DFT results

## gaseous IrBr2, name: iridium dibromide
ωB97M-V//ωB97X-D3(BJ) results
remark: a ground state's spin is unsure
E(cation//cation) − E(cation//neutral): -0.03 eV

## gaseous N(OH), name: hydroxonitrogen
ωB97M-V//ωB97X-D3(BJ) results
E(cation//cation) − E(cation//neutral): -0.68 eV

## gaseous HCHO, name: formaldehyde
ωB97M-V//ωB97X-D3(BJ) results
E(cation//cation) − E(cation//neutral): -0.02 eV

## gaseous InEtCl, name: chloro(ethyl)indium
ωB97M-V//ωB97X-D3(BJ) results
E(cation//cation) − E(cation//neutral): -0.98 eV
change in anion energy upon geometry optimization from the neutral structure: -0.38 eV

## gaseous YCl3(NCMe), name: (acetonitrile)trichloroyttrium
ωB97M-V//ωB97X-D3(BJ) results
E(cation//cation) − E(cation//neutral): -1.01 eV
change in anion energy upon geometry optimization from the neutral structure: -1.04 eV

## gaseous Zr(OH), name: hydroxozirconium
ωB97M-V//ωB97X-D3(BJ) results
E(cation//cation) − E(cation//neutral): -0.03 eV
change in anion energy upon geometry optimization from the neutral structure: -0.12 eV

## gaseous RhO(OH), name: hydroxooxorhodium
ωB97M-V//ωB97X-D3(BJ) results
E(cation//cation) − E(cation//neutral): -0.14 eV
change in anion energy upon geometry optimization from the neutral structure: -0.37 eV

## gaseous RhCp(NCMe), name: (acetonitrile)(cyclopentadienyl)rhodium
ωB97M-V//ωB97X-D3(BJ) results
E(cation//cation) − E(cation//neutral): -0.30 eV

## gaseous Cr(CO)5, name: pentacarbonylchromium
ωB97M-V//ωB97X-D3(BJ) results
remark: a ground state's spin is unsure
E(cation//cation) − E(cation//neutral): -0.43 eV

## gaseous Ta(SH)2, name: bis(sulfanyl)tantalum
ωB97M-V//ωB97X-D3(BJ) results
remark: a ground state's spin is unsure
ΔE for cation relaxation from the neutral equilibrium structure to a rearranged structure: -1.25 eV
change in anion energy upon geometry optimization from the neutral structure: -0.14 eV

## gaseous As(vinyl), name: vinylarsenic
ωB97M-V//ωB97X-D3(BJ) results
E(cation//cation) − E(cation//neutral): -0.07 eV
change in anion energy upon geometry optimization from the neutral structure: -0.05 eV

## gaseous NH, name: imidogen
ωB97M-V//ωB97X-D3(BJ) results
remark: a ground state's spin is unsure
E(cation//cation) − E(cation//neutral): -0.02 eV